{"compound": "perovskite NaSbO3", "method": "DFT-r2SCAN", "lattice thermal conductivity along a at 300 K by the Boltzmann equation in r2SCAN [W/(m K)]": 8.03, "lattice thermal conductivity along b at 300 K by the Boltzmann equation in r2SCAN [W/(m K)]": 8.12, "lattice thermal conductivity along c at 300 K by the Boltzmann equation in r2SCAN [W/(m K)]": 8.88, "free path beyond which half of the heat is carried at 300 K by the Boltzmann equation in r2SCAN [nm]": 28.2, "mean lattice thermal conductivity with one isotope of each element at 300 K by the Boltzmann equation in r2SCAN [W/(m K)]": 8.39, "share of the heat-carrying phonons' scattering that is by four-phonon collisions at 300 K by the Boltzmann equation in r2SCAN [%]": 12.2}
{"compound": "magnesium cadmium zinc sulfide Mg2CdZnS4", "space_group": "I-42m, #121", "method": "DFT-r2SCAN", "lattice thermal conductivity along a at 300 K by the Boltzmann equation in r2SCAN [W/(m K)]": 10.87, "lattice thermal conductivity along b at 300 K by the Boltzmann equation in r2SCAN [W/(m K)]": 10.87, "lattice thermal conductivity along c at 300 K by the Boltzmann equation in r2SCAN [W/(m K)]": 8.06, "free path beyond which half of the heat is carried at 300 K by the Boltzmann equation in r2SCAN [nm]": 135.2, "mean lattice thermal conductivity with one isotope of each element at 300 K by the Boltzmann equation in r2SCAN [W/(m K)]": 10.22, "share of the heat-carrying phonons' scattering that is by four-phonon collisions at 300 K by the Boltzmann equation in r2SCAN [%]": 10.8}
{"compound": "copper hafnium telluride Cu2HfTe3", "space_group": "C2/m, #12", "method": "DFT-r2SCAN", "lattice thermal conductivity along a at 300 K by the Boltzmann equation in r2SCAN [W/(m K)]": 2.10, "lattice thermal conductivity along b at 300 K by the Boltzmann equation in r2SCAN [W/(m K)]": 3.46, "lattice thermal conductivity along c at 300 K by the Boltzmann equation in r2SCAN [W/(m K)]": 1.57, "free path beyond which half of the heat is carried at 300 K by the Boltzmann equation in r2SCAN [nm]": 54.1, "mean lattice thermal conductivity with one isotope of each element at 300 K by the Boltzmann equation in r2SCAN [W/(m K)]": 2.41, "share of the heat-carrying phonons' scattering that is by four-phonon collisions at 300 K by the Boltzmann equation in r2SCAN [%]": 7.7}
{"compound": "Cd4TeSeS2", "space_group": "I-42m, #121", "method": "DFT-r2SCAN", "lattice thermal conductivity along a at 300 K by the Boltzmann equation in r2SCAN [W/(m K)]": 5.36, "lattice thermal conductivity along b at 300 K by the Boltzmann equation in r2SCAN [W/(m K)]": 5.36, "lattice thermal conductivity along c at 300 K by the Boltzmann equation in r2SCAN [W/(m K)]": 4.95, "free path beyond which half of the heat is carried at 300 K by the Boltzmann equation in r2SCAN [nm]": 200.8, "mean lattice thermal conductivity with one isotope of each element at 300 K by the Boltzmann equation in r2SCAN [W/(m K)]": 5.30, "share of the heat-carrying phonons' scattering that is by four-phonon collisions in r2SCAN at 300 K [%]": 24.7}
{"compound": "Mg2TeSe", "space_group": "R3m, #160", "method": "r2SCAN+rVV10", "lattice thermal conductivity along a at 300 K by the Boltzmann equation in r2SCAN [W/(m K)]": 12.97, "lattice thermal conductivity along b at 300 K by the Boltzmann equation in r2SCAN [W/(m K)]": 12.97, "lattice thermal conductivity along c at 300 K by the Boltzmann equation in r2SCAN [W/(m K)]": 10.34, "free path beyond which half of the heat is carried at 300 K by the Boltzmann equation in r2SCAN [nm]": 81.6, "mean lattice thermal conductivity with one isotope of each element at 300 K by the Boltzmann equation in r2SCAN [W/(m K)]": 12.80, "share of the heat-carrying phonons' scattering that is by four-phonon collisions at 300 K by the Boltzmann equation in r2SCAN [%]": 16.3}
{"compound": "copper zinc indium sulfide Cu2ZnIn2S5", "space_group": "Cm, #8", "method": "DFT-r2SCAN", "lattice thermal conductivity along a at 300 K by the Boltzmann equation in r2SCAN [W/(m K)]": 8.00, "lattice thermal conductivity along b at 300 K by the Boltzmann equation in r2SCAN [W/(m K)]": 8.69, "lattice thermal conductivity along c at 300 K by the Boltzmann equation in r2SCAN [W/(m K)]": 7.86, "free path beyond which half of the heat is carried at 300 K by the Boltzmann equation in r2SCAN [nm]": 180.8, "mean lattice thermal conductivity with one isotope of each element at 300 K by the Boltzmann equation in r2SCAN [W/(m K)]": 8.21, "share of the heat-carrying phonons' scattering that is by four-phonon collisions at 300 K by the Boltzmann equation in r2SCAN [%]": 19.3}
{"compound": "PtSiSb", "space_group": "Pbca, #61", "method": "r2SCAN+rVV10", "lattice thermal conductivity along a at 300 K by the Boltzmann equation in r2SCAN [W/(m K)]": 21.21, "lattice thermal conductivity along b at 300 K by the Boltzmann equation in r2SCAN [W/(m K)]": 16.05, "lattice thermal conductivity along c at 300 K by the Boltzmann equation in r2SCAN [W/(m K)]": 12.53, "free path beyond which half of the heat is carried at 300 K by the Boltzmann equation in r2SCAN [nm]": 125.3, "mean lattice thermal conductivity with one isotope of each element at 300 K by the Boltzmann equation in r2SCAN [W/(m K)]": 16.81, "share of the heat-carrying phonons' scattering that is by four-phonon collisions at 300 K by the Boltzmann equation in r2SCAN [%]": 3.1}
{"compound": "AlGeTe3", "space_group": "P-31m, #162", "method": "r2SCAN+rVV10", "lattice thermal conductivity along a at 300 K by the Boltzmann equation in r2SCAN [W/(m K)]": 5.03, "lattice thermal conductivity along b at 300 K by the Boltzmann equation in r2SCAN [W/(m K)]": 5.03, "lattice thermal conductivity along c at 300 K by the Boltzmann equation in r2SCAN [W/(m K)]": 1.05, "free path beyond which half of the heat is carried at 300 K by the Boltzmann equation in r2SCAN [nm]": 43.7, "mean lattice thermal conductivity with one isotope of each element at 300 K by the Boltzmann equation in r2SCAN [W/(m K)]": 3.77, "share of the heat-carrying phonons' scattering that is by four-phonon collisions at 300 K by the Boltzmann equation in r2SCAN [%]": 5.5}
{"compound": "barium thorium selenide Ba2ThSe4", "space_group": "Pbam, #55", "method": "r2SCAN+rVV10", "lattice thermal conductivity along a at 300 K by the Boltzmann equation in r2SCAN [W/(m K)]": 2.09, "lattice thermal conductivity along b at 300 K by the Boltzmann equation in r2SCAN [W/(m K)]": 1.77, "lattice thermal conductivity along c at 300 K by the Boltzmann equation in r2SCAN [W/(m K)]": 3.30, "free path beyond which half of the heat is carried at 300 K by the Boltzmann equation in r2SCAN [nm]": 23.2, "mean lattice thermal conductivity with one isotope of each element at 300 K by the Boltzmann equation in r2SCAN [W/(m K)]": 2.42, "share of the heat-carrying phonons' scattering that is by four-phonon collisions at 300 K by the Boltzmann equation in r2SCAN [%]": 7.7}
{"compound": "rubidium lanthanum cadmium telluride RbLaCdTe3", "space_group": "Cmcm, #63", "method": "r2SCAN+rVV10", "lattice thermal conductivity along a at 300 K by the Boltzmann equation in r2SCAN [W/(m K)]": 1.38, "lattice thermal conductivity along b at 300 K by the Boltzmann equation in r2SCAN [W/(m K)]": 0.33, "lattice thermal conductivity along c at 300 K by the Boltzmann equation in r2SCAN [W/(m K)]": 0.75, "free path beyond which half of the heat is carried at 300 K by the Boltzmann equation in r2SCAN [nm]": 11.5, "mean lattice thermal conductivity with one isotope of each element at 300 K by the Boltzmann equation in r2SCAN [W/(m K)]": 0.83, "share of the heat-carrying phonons' scattering that is by four-phonon collisions at 300 K by the Boltzmann equation in r2SCAN [%]": 14.4}
{"compound": "Sr2AsCl", "space_group": "R-3m, #166", "method": "r2SCAN+rVV10", "lattice thermal conductivity along a at 300 K by the Boltzmann equation in r2SCAN [W/(m K)]": 2.08, "lattice thermal conductivity along b at 300 K by the Boltzmann equation in r2SCAN [W/(m K)]": 2.08, "lattice thermal conductivity along c at 300 K by the Boltzmann equation in r2SCAN [W/(m K)]": 1.21, "free path beyond which half of the heat is carried at 300 K by the Boltzmann equation in r2SCAN [nm]": 8.0, "mean lattice thermal conductivity with one isotope of each element at 300 K by the Boltzmann equation in r2SCAN [W/(m K)]": 1.80, "share of the heat-carrying phonons' scattering that is by four-phonon collisions at 300 K by the Boltzmann equation in r2SCAN [%]": 20.7}
{"compound": "magnesium zinc beryllium oxide MgZn2BeO4", "space_group": "I-42m, #121", "method": "DFT-r2SCAN", "lattice thermal conductivity along a at 300 K by the Boltzmann equation in r2SCAN [W/(m K)]": 30.17, "lattice thermal conductivity along b at 300 K by the Boltzmann equation in r2SCAN [W/(m K)]": 30.17, "lattice thermal conductivity along c at 300 K by the Boltzmann equation in r2SCAN [W/(m K)]": 26.18, "free path beyond which half of the heat is carried at 300 K by the Boltzmann equation in r2SCAN [nm]": 82.6, "mean lattice thermal conductivity with one isotope of each element at 300 K by the Boltzmann equation in r2SCAN [W/(m K)]": 31.28, "share of the heat-carrying phonons' scattering that is by four-phonon collisions at 300 K by the Boltzmann equation in r2SCAN [%]": 5.0}
{"compound": "BiInO3", "space_group": "Pna21", "method": "DFT-r2SCAN", "lattice thermal conductivity along a at 300 K by the Boltzmann equation in r2SCAN [W/(m K)]": 3.36, "lattice thermal conductivity along b at 300 K by the Boltzmann equation in r2SCAN [W/(m K)]": 2.97, "lattice thermal conductivity along c at 300 K by the Boltzmann equation in r2SCAN [W/(m K)]": 2.85, "free path beyond which half of the heat is carried at 300 K by the Boltzmann equation in r2SCAN [nm]": 46.6, "mean lattice thermal conductivity with one isotope of each element at 300 K by the Boltzmann equation in r2SCAN [W/(m K)]": 3.06, "share of the heat-carrying phonons' scattering that is by four-phonon collisions at 300 K by the Boltzmann equation in r2SCAN [%]": 12.3}
{"compound": "TeSe2", "space_group": "C2, #5", "method": "r2SCAN+rVV10", "lattice thermal conductivity along a at 300 K by the Boltzmann equation in r2SCAN [W/(m K)]": 1.11, "lattice thermal conductivity along b at 300 K by the Boltzmann equation in r2SCAN [W/(m K)]": 1.57, "lattice thermal conductivity along c at 300 K by the Boltzmann equation in r2SCAN [W/(m K)]": 3.66, "free path beyond which half of the heat is carried at 300 K by the Boltzmann equation in r2SCAN [nm]": 16.9, "mean lattice thermal conductivity with one isotope of each element at 300 K by the Boltzmann equation in r2SCAN [W/(m K)]": 2.14, "share of the heat-carrying phonons' scattering that is by four-phonon collisions at 300 K by the Boltzmann equation in r2SCAN [%]": 7.9}
{"compound": "Ga2Ag2Te3Se", "space_group": "C2, #5", "method": "r2SCAN+rVV10", "lattice thermal conductivity along a at 300 K by the Boltzmann equation in r2SCAN [W/(m K)]": 1.04, "lattice thermal conductivity along b at 300 K by the Boltzmann equation in r2SCAN [W/(m K)]": 1.09, "lattice thermal conductivity along c at 300 K by the Boltzmann equation in r2SCAN [W/(m K)]": 1.09, "free path beyond which half of the heat is carried at 300 K by the Boltzmann equation in r2SCAN [nm]": 21.5, "mean lattice thermal conductivity with one isotope of each element at 300 K by the Boltzmann equation in r2SCAN [W/(m K)]": 1.06, "share of the heat-carrying phonons' scattering that is by four-phonon collisions at 300 K by the Boltzmann equation in r2SCAN [%]": 25.2}
{"compound": "Lu2O2(O2)", "space_group": "C2/m", "method": "DFT-r2SCAN", "lattice thermal conductivity along a at 300 K by the Boltzmann equation in r2SCAN [W/(m K)]": 22.46, "lattice thermal conductivity along b at 300 K by the Boltzmann equation in r2SCAN [W/(m K)]": 21.75, "lattice thermal conductivity along c at 300 K by the Boltzmann equation in r2SCAN [W/(m K)]": 18.13, "free path beyond which half of the heat is carried at 300 K by the Boltzmann equation in r2SCAN [nm]": 68.7, "mean lattice thermal conductivity with one isotope of each element at 300 K by the Boltzmann equation in r2SCAN [W/(m K)]": 20.82, "share of the heat-carrying phonons' scattering that is by four-phonon collisions at 300 K by the Boltzmann equation in r2SCAN [%]": 3.0}